Simulation summary

ordered ZrW₀.₅Mo₁.₅ (R3̄m, no. 166) | HSE06 | density of states within about 0.4 eV of the Fermi energy 0.420 states/eV per atom
Mg6Ag2Ga (P-3m1), neutral Ag vacancy, 36-atom cell | LAK | density of states within about 0.4 eV of the Fermi energy 0.280 states/eV per atom
HfZrTi2As2 (Cmcm) | r²SCAN+SOC | density of states within about 0.4 eV of the Fermi energy 0.534 states/eV per atom | enthalpy of mixing ΔH_mix from the I4/mmm end members ZrTiAs and HfTiAs 1.360 meV per atom
Y₂CdGe₂ (P4/mbm, no. 127) | LDA | density of states within about 0.4 eV of the Fermi energy 0.326 states/eV per atom
WC-type MoN (P6̄m2, no. 187), Sc on the Mo site (Sc_Mo), 5.56% Sc-doped | r2SCAN | density of states within about 0.4 eV of the Fermi energy 0.514 states/eV per atom
Ta₃Pt₅ (Cmmm, no. 65) | HSE06 | density of states within about 0.4 eV of the Fermi energy 0.481 states/eV per atom
TiAg₂Al₉ (P4/mmm, no. 123), Mg on the Ag site (Mg_Ag), 1 in every 8 substituted | PBEsol | density of states within about 0.4 eV of the Fermi energy 0.408 states/eV per atom
ordered In₀.₅Ga₀.₅Sb (R3m, no. 160), neutral In-on-Ga antisite (In_Ga) (site 1 of 2), 32-atom supercell | HISS | density of states within about 0.4 eV of the Fermi energy 0.014 states/eV per atom
1T-PtSe₂ (P3̄m1, no. 164) | optB86b-vdW | density of states within about 0.4 eV of the Fermi energy 0.257 states/eV per atom
ScPt₂Zn₂Ga₂ (R3̄m, no. 166), neutral Ga-on-Pt antisite (Ga_Pt), 28-atom supercell | HSE06 | density of states within about 0.4 eV of the Fermi energy 0.317 states/eV per atom
TiNi₁₂Sb₃ (P4/mmm, no. 123) | r²SCAN+rVV10 | density of states within about 0.4 eV of the Fermi energy 0.647 states/eV per atom
La₂Ir₂Cu (C2/m, no. 12), neutral Cu-on-Ir antisite (Cu_Ir), 30-atom supercell | r²SCAN+SOC | density of states within about 0.4 eV of the Fermi energy 0.606 states/eV per atom
ScPt6Al (P4/mmm), neutral B interstitial, 32-atom cell | HSE06 | density of states within about 0.4 eV of the Fermi energy 0.384 states/eV per atom
Mn₂FeB₂ (P4/mbm, no. 127) | PBEsol+SOC | density of states within about 0.4 eV of the Fermi energy 0.828 states/eV per atom | largest local spin magnetic moment μ_spin 1.567 μB | highest atom-resolved orbital moment m_L in absolute value 0.040 μB
CaCo₆As₄ (P6̄m2, no. 187) | r2SCAN | density of states within about 0.4 eV of the Fermi energy 0.666 states/eV per atom
Sc₂HfTaC₄ (P2/m, no. 10) | r2SCAN | density of states within about 0.4 eV of the Fermi energy 0.314 states/eV per atom
Pd₉Sn₂Bi (P4/mmm, no. 123), Zn on the Sn site (Zn_Sn), 1 in every 4 substituted | r2SCAN (remark: doubtful: the average over energy may be far from the value at the Fermi level itself, and can even change the other way) | density of states within about 0.4 eV of the Fermi energy 0.431 states/eV per atom
PdCuZn₂ (Fm3̄m, no. 225), neutral Pd-on-Zn antisite (Pd_Zn), 32-atom supercell | r²SCAN+rVV10+SOC | density of states within about 0.4 eV of the Fermi energy 0.321 states/eV per atom
ordered Hf₀.₁₂₅Zr₀.₂₅Ti₀.₆₂₅N (R3m, no. 160), O on the N site (O_N) (site 6 of 8), 12.5% O-doped | OFR2 | density of states within about 0.4 eV of the Fermi energy 0.413 states/eV per atom
SrMgCu₂Si₂ (P3̄m1, no. 164), neutral Cu-on-Si antisite (Cu_Si), 24-atom supercell | HSE06 | density of states within about 0.4 eV of the Fermi energy 0.335 states/eV per atom
VPdNi₄ (F4̄3m, no. 216), neutral vanadium monovacancy (v_V), 24-atom supercell | r²SCAN+SOC | density of states within about 0.4 eV of the Fermi energy 1.208 states/eV per atom
B2 CoAl (Pm-3m), As substituting for Al, 25% As | r²SCAN+SOC | density of states within about 0.4 eV of the Fermi energy 0.267 states/eV per atom | total magnetic moment per cell 2.588 μB | largest local spin magnetic moment μ_spin 0.754 μB | highest atom-resolved orbital moment m_L in absolute value 0.018 μB
Y6Ge2SbSe3 (P-1), neutral Ge vacancy, 36-atom cell | LDA | density of states within about 0.4 eV of the Fermi energy 0.315 states/eV per atom
NiAl₂O₄ (I4₁/amd, no. 141), W on the Ni site (W_Ni), 1 in every 4 substituted | HSE12s | density of states within about 0.4 eV of the Fermi energy 0.000 states/eV per atom | total magnetic moment per cell 2 μB | largest local spin magnetic moment μ_spin 1.785 μB
Ta₂MoN₃ (P6̄m2, no. 187) | HISS | density of states within about 0.4 eV of the Fermi energy 0.254 states/eV per atom
Zr3AlS (Cmcm) | r²SCAN+SOC | density of states within about 0.4 eV of the Fermi energy 0.638 states/eV per atom
IrNiGe2Si2 (R-3m), Al substituting for Ge, 1 in 8 | TM | density of states within about 0.4 eV of the Fermi energy 0.298 states/eV per atom
LaInAl (P31m), Sn substituting for In, 1 in 9 | HISS | density of states within about 0.4 eV of the Fermi energy 0.447 states/eV per atom
Sc₄PTeS₂ (Imma, no. 74) | SOGGA | density of states within about 0.4 eV of the Fermi energy 0.500 states/eV per atom
Ta2W2Se5Te3 (P1) | v2-sregTM | density of states within about 0.4 eV of the Fermi energy 0.478 states/eV per atom
Ti₇NbN₈ (R3̄m, no. 166) | AM05 | density of states within about 0.4 eV of the Fermi energy 0.424 states/eV per atom
MgY₃Sc₃Se₈ (R3̄m, no. 166), neutral Sc monovacancy (V_Sc), 30-atom supercell | PBEsol | density of states within about 0.4 eV of the Fermi energy 0.262 states/eV per atom